Simulation summary

[Ti(C6H5O)(OH)3(H2O)] in aqueous solution, distorted trigonal bipyramidal, singlet, ligand bound by 1 phenolic O; ligand, in any protonation state: phenolate by ωB97M-V/SMD//B3LYP-D4 with no outer waters => Wiberg bond order from Ti to the ligand's phenolic O 0.82, smallest WBI between Ti and coordinated OH⁻ 0.89, largest Wiberg index between titanium and any coordinated OH⁻ 0.98, Ti–OH2 Wiberg bond index 0.21